crystal of SnS with sodium doping of 10^18.15 per cm³, thermally annealed at 275 °C following 700 °C growth at anion share 1 under hydrogen at 10^−2.5 bar
functional: VASP (PBEsol with hybrid band edges)
remark: hydrogen from H2 or its compound with the anion, whichever gives it the lower chemical potential
log10 of the hole concentration in cm⁻³: 19.87
common logarithm of the compensating charge per cubic centimetre: 14.65

ZnTe, doped with 10^20.2 cm⁻³ Li, grown at 825 °C with anion share 1 and 10^−1 bar of hydrogen, annealed at 500 °C
functional: VASP (PBEsol with hybrid band edges)
log10 of the hole concentration in cm⁻³: 18.53
log₁₀ of the solubility C_sol in cm⁻³: 20.74
supersaturation expressed as a chemical potential difference: -0.0735 eV

4H polytype of SiC containing 10^18.3 Al dopant atoms/cm³ after growth at 1350 °C in a 10^−1 bar hydrogen ambient with anion share 1
functional: VASP (PBEsol with hybrid band edges)
remark: hydrogen from H2 or its compound with the anion, whichever gives it the lower chemical potential
log10 of the hole concentration in cm⁻³: 16.09
E_A − E_V: 0.354 eV
common logarithm of the compensating charge per cubic centimetre: 14.13
supersaturation expressed as a chemical potential difference: -0.354 eV

SnS, doped with 10^19.6 cm⁻³ Na and 10^20.3 cm⁻³ Sb, grown at 700 °C with anion share 0.8
functional: our DFT code (r²SCAN)
log10 of the hole concentration in cm⁻³: 20.27
E_A − E_V: 0.00141 eV
log₁₀ of the solubility C_sol in cm⁻³: 20.87
supersaturation expressed as a chemical potential difference: 0.0123 eV

silicon containing 10^20.3 gallium atoms per cm³ and grown at 850 °C
functional: VASP (PBEsol with hybrid band edges)
log10 of the hole concentration in cm⁻³: 20.29
E_A − E_V: 0.0431 eV
supersaturation expressed as a chemical potential difference: 0.443 eV

WSe2, doped with 10^20 cm⁻³ Ta, grown at 1100 °C with anion share 0.3
functional: VASP (PBEsol)
log10 of the hole concentration in cm⁻³: 20.00
E_A − E_V: 0.0789 eV
log₁₀ of the solubility C_sol in cm⁻³: 21.21
supersaturation expressed as a chemical potential difference: -0.751 eV

Be-doped (10^18.5 cm⁻³) AlAs alloyed with 39% GaAs and grown at 720 °C with an anion share of 0.5
functional: HSE (33% exact exchange) defect energies in mass action
log10 of the hole concentration in cm⁻³: 18.32
log₁₀ of the solubility C_sol in cm⁻³: 18.92
supersaturation expressed as a chemical potential difference: -0.156 eV

SnSe, doped with 10^18.7 cm⁻³ Na, grown at 520 °C with anion share 1
functional: our DFT code (r²SCAN)
log10 of the hole concentration in cm⁻³: 20.06
E_A − E_V: 0.00104 eV
supersaturation expressed as a chemical potential difference: -0.370 eV

WS2, doped with 10^17 cm⁻³ Ta, grown at 900 °C with anion share 0
functional: HSE06 defect energies in mass action
log10 of the hole concentration in cm⁻³: 16.30
supersaturation expressed as a chemical potential difference: -1.65 eV

CuI:S,Cd ([S] = 10^15.1 cm⁻³, [Cd] = 10^15 cm⁻³) grown at 350 °C with anion share 0.75
functional: VASP (PBEsol with hybrid band edges)
log10 of the hole concentration in cm⁻³: 19.14
E_A − E_V: 0.327 eV
common logarithm of the compensating charge per cubic centimetre: 18.12
log₁₀ of the solubility C_sol in cm⁻³: 18.38
supersaturation expressed as a chemical potential difference: -0.212 eV

Be-doped GaSe (10^18 cm⁻³) grown at 600 °C with an anion share of 1
functional: VASP (PBEsol)
log10 of the hole concentration in cm⁻³: 17.54
common logarithm of the compensating charge per cubic centimetre: 14.95
log₁₀ of the solubility C_sol in cm⁻³: 17.17
supersaturation expressed as a chemical potential difference: 0.174 eV

CuI, doped with 10^17.9 cm⁻³ Li, grown at 250 °C with anion share 0.75
functional: VASP (PBEsol with hybrid band edges)
log10 of the hole concentration in cm⁻³: 18.82
E_A − E_V: 0.150 eV
common logarithm of the compensating charge per cubic centimetre: 17.1

InSe, doped with 10^17.55 cm⁻³ Cd and 10^19 cm⁻³ O, grown at 650 °C with anion share 1
functional: our DFT code (r²SCAN)
log10 of the hole concentration in cm⁻³: 17.41
common logarithm of the compensating charge per cubic centimetre: 14.86
supersaturation expressed as a chemical potential difference: 0.345 eV

GaAs, doped with 10^19 cm⁻³ Be, grown at 1000 °C with anion share 0.4
functional: our DFT code (r²SCAN)
log10 of the hole concentration in cm⁻³: 19.00
common logarithm of the compensating charge per cubic centimetre: 13.02
log₁₀ of the solubility C_sol in cm⁻³: 20.65
supersaturation expressed as a chemical potential difference: -0.918 eV

Zn-doped GaSb (10^19.27 cm⁻³) grown at 400 °C with an anion share of 0.5
functional: VASP (PBEsol with hybrid band edges)
log10 of the hole concentration in cm⁻³: 19.27
common logarithm of the compensating charge per cubic centimetre: 13.85
log₁₀ of the solubility C_sol in cm⁻³: 19.96
supersaturation expressed as a chemical potential difference: -0.240 eV